Calculated properties

With HSE06 hybrid DFT, we obtain for HfNiSi in No. 129 a volume per atom of 14.7 Å³/atom.
Calculations on Ag2ZnGeS4 in I-42m with MS-B86bl yield a volume per atom of 21.9 Å³/atom.
With DFT (PBEsol), we obtain for TaMo4 in I4/mmm (remark: doubtful: it relaxed to a cell whose proportions differ from the given one's by over 8%) a volume per atom of 15.7 Å³/atom.
Calculations on Ce$_{3}$GaN in No. 221 with r2SCAN meta-GGA (remark: doubtful) yield a volume per atom of 23.4 Å³/atom.